| Compound | Symmetry | Case | Theory | Result | expt. |
|---|---|---|---|---|---|
| BeMn$_{3}$Te$_{4}$ | P$\bar{4}$m2 | uniaxially strained by +0.75% along [110] | HSE06 | maximum spin magnetic moment on a single atom 4.470 μ_B | - |
| Rb$_{2}$FeF$_{5}$ | P4/mmm | - | LDA+U | maximum spin magnetic moment on a single atom 4.285 μ_B | Rb2FeF5 (Pnma): ordered moment 3.5 μB (for Fe, extrapolated to 0 K) |
| RbCoO$_{6}$Cl | P312 | - | r2SCAN | maximum spin magnetic moment on a single atom 0.585 μ_B | - |
| FeBi$_{2}$F$_{8}$ | C2/m | +1.5% (001) biaxial strain, out-of-plane dimension fixed | r²SCAN+rVV10 | maximum spin magnetic moment on a single atom 3.530 μ_B; total energy per atom referenced to zero strain 3.535 meV atom⁻¹; mean in-plane stress (negative in compression) 2.576 GPa | - |
| La$_{6}$IrO$_{12}$ | R$\bar{3}$ | +3% (0001) biaxial strain, out-of-plane dimension fixed | r2SCAN | maximum spin magnetic moment on a single atom 1.668 μ_B; median photon energy hν for optical transitions 6.718 eV; total energy per atom referenced to zero strain 23.80 meV atom⁻¹; mean in-plane stress (negative in compression) 7.637 GPa | - |
| C$_{6}$H$_{18}$Cr$_{2}$N$_{12}$ | R$\bar{3}$ | at 2 GPa | DD-RSH-CAM | maximum spin magnetic moment on a single atom 3.028 μ_B | - |
| FeSbO$_{4}$ | C2 | - | r2SCAN | maximum spin magnetic moment on a single atom 3.973 μ_B | - |
| GdOCl | P4/nmm | +3% [001] uniaxial strain, lateral dimensions fixed | r2SCAN | maximum spin magnetic moment on a single atom 6.754 μ_B; total energy per atom referenced to zero strain 2.898 meV atom⁻¹; uniaxial normal stress (compression negative) 1.932 GPa | - |